First-principles data

IrNb2Ru5 (Pbam)
functional: r2SCAN
interband part of Im ε(ω) at a photon energy of 0.5 eV: 97
interband part of Im ε(ω) at a photon energy of 0.75 eV: 52
interband part of Im ε(ω) at a photon energy of 1 eV: 52
interband part of Im ε(ω) at a photon energy of 1.25 eV: 36
interband part of Im ε(ω) at a photon energy of 1.5 eV: 25
interband part of Im ε(ω) at a photon energy of 2 eV: 30

Li3Cr2O5 (P-1)
functional: HSE06
calculated band gap: 1.98 eV